Computed values

revPBE0 predicts that POF in No. 33 has a calculated minimum direct band gap of 5.674 eV.